{"compound": "Zn2Pt16Si9", "space_group": "P1", "system": "short dopant–dopant distance", "method": "TM", "density of states within about 0.4 eV of the Fermi level [states/eV per atom]": 0.222}
{"compound": "TaW3(010) slab", "space_group": "Immm", "system": "6.7 Å thick", "method": "rMS-RPBEl", "remark": "doubtful: it includes the strain energy of another functional's geometry", "surface energy [J/m2]": 3.42}
{"compound": "In7P3As4", "space_group": "Imm2", "system": "neutral native As interstitial (As(i)), relative to the pure elements, supercell of 28 atoms", "method": "DFT-LDA", "remark": "doubtful: it includes the strain energy of another functional's geometry", "defect formation energy [eV]": 2.34}
{"compound": "PtCu6", "space_group": "I4/mmm", "method": "MEAM (force field)", "remark": "doubtful: it relaxed to a cell whose proportions differ from the given one's by over 8%; without LO-TO splitting", "top optical phonon [cm-1]": 216}
{"compound": "K3YCl6", "space_group": "R-3", "method": "GGA-PBEsol", "static permittivity": 6.0}
{"compound": "MgVRu2", "space_group": "P4/mmm", "system": "(110) surface, 6.3 Å film", "method": "optB88-vdW", "work function [eV]": 4.28}
{"compound": "Ga8TeSe6S", "space_group": "P3m1", "method": "HSE06+D3(BJ)", "calculated widest gap near the Fermi level [eV]": 1.266, "calculated gap between filled and empty levels [eV]": 1.266}
{"compound": "ZrIr2Si", "space_group": "Cmcm", "method": "GGA-PBEsol", "bulk modulus [GPa]": 250}
{"compound": "Mn6Co5Ga", "space_group": "Cmmm", "method": "GGA-PBEsol", "lowest optical phonon at the zone centre (negative if imaginary) [cm⁻¹]": 112.3}
{"compound": "RuNiCuAl2(110) slab", "space_group": "I4mm", "system": "4.2 Å thick", "method": "GGA-PBEsol", "work function [eV]": 4.88}
{"compound": "CuZn2P2O8", "space_group": "P-1", "system": "(001) surface, 18.4 Å film", "method": "BEEF-vdW", "electron affinity [eV]": 6.61}
{"compound": "La4InGa2", "space_group": "R-3m", "system": "(10-11) surface, 8.9 Å film", "method": "HSE", "density of states within about 0.2 eV of the Fermi level [states/eV per atom]": 0.592}
{"compound": "Ir2Pt(100) slab", "space_group": "I4/mmm", "system": "8.2 Å thick", "method": "r²SCAN", "work function [eV]": 5.13}
{"compound": "alpha-PbCl2-type MnF2(001) slab", "system": "10.3 Å thick", "method": "GGA-PBEsol", "remark": "not the ground state", "net moment [μB/atom]": 1.67}
{"compound": "Sc3CoAl5", "space_group": "Amm2", "system": "Ni on the Co site (NiCo), 1 out of 4", "method": "DFT-LDA", "remark": "doubtful: it includes the strain energy of another functional's geometry", "substitution energy [eV]": -0.29}
{"compound": "ordered Hf0.4Zr0.6C(100) slab", "space_group": "C2/m", "system": "14.2 Å thick", "method": "HISS", "work function [eV]": 3.61}
{"compound": "Ti3Co2Al3(10-10) slab", "space_group": "P-62m", "system": "5.8 Å thick", "method": "r²SCAN", "density of states within about 0.2 eV of the Fermi level [states/eV per atom]": 0.947}
{"compound": "Y6CuBi2", "space_group": "P31m", "system": "neutral Bi antisite on the Y site (BiY) (11-fold site), periodic cell with 27 atoms", "method": "r²SCAN", "mean outward shift of the defect site's first shell of neighbours [Å]": 0.012, "largest shift of a host atom [Å]": 0.614}
{"compound": "LaO2", "space_group": "Amm2", "method": "HISS", "calculated smallest direct gap [eV]": 5.541}
{"compound": "USbSe", "space_group": "P4/nmm", "method": "r²SCAN", "calculated band gap [eV]": 0.00}
{"compound": "tetragonal Pt2Si", "system": "Hf on the Pt site (HfPt), 1 out of 16", "method": "mBEEF", "remark": "doubtful", "substitution energy [eV]": 1.28}
{"compound": "Al6N5P", "space_group": "R3", "method": "HSE06+BSE", "reflectance at 589 nm [%]": 16.33, "refractive index at 589 nm": 2.356}
{"compound": "Y2PtAg(110) slab", "space_group": "P4/mmm", "system": "9.9 Å thick", "method": "r²SCAN", "mean distance to the nearest neighbour [Å]": 2.898, "distance between the film's outermost nuclei [Å]": 7.605, "shortest distance between two atoms [Å]": 2.831}
{"compound": "PbSnS2", "space_group": "R-3m", "system": "neutral missing Sn atom (VSn), relative to the pure elements, supercell of 32 atoms", "method": "PET-OMat-S (machine-learned potential)", "defect formation energy [eV]": 1.01}
{"compound": "Cu6Al", "space_group": "R-3m", "method": "GGA-PBEsol", "energy of formation [eV/atom]": -0.01}
{"compound": "Pb4CdTe5", "space_group": "C2/m", "method": "HSE", "energy of formation [eV/atom]": -0.45}
{"compound": "K2CuNiF6", "space_group": "I4/mmm", "method": "GGA-PBEsol", "largest spin moment on one atom [μB]": 1.337}
{"compound": "NaHgF3(11-20) slab", "space_group": "R3c", "system": "11.7 Å thick", "method": "HSE", "calculated band gap [eV]": 3.81}
{"compound": "CaZnPH(11-20) slab", "space_group": "P63mc", "system": "4.0 Å thick", "method": "PET-OMAD-S (machine-learned potential)", "surface energy [J/m2]": 0.76}
{"compound": "MgAg2SiTe2S2", "space_group": "C2", "method": "HSE", "remark": "doubtful", "hole mass (harmonic mean over directions) [m_e]": 1.036}
{"compound": "Ni3Pb2S2", "space_group": "R-3m", "system": "Ga substituting for Ni, 1 in 12", "method": "r²SCAN", "lattice constant a [Å]": 5.681, "lattice constant c [Å]": 13.70, "mean distance from the doped site to its 2 nearest neighbours [Å]": 2.361, "change in volume per atom [%]": 2.255}
{"compound": "Ag5BiTe6", "space_group": "C2/m", "system": "neutral Te-on-Ag antisite (site 1 of 3), 36-atom cell", "method": "rMS-RPBEl", "density of states within about 0.4 eV of the Fermi level [states/eV per atom]": 0.487}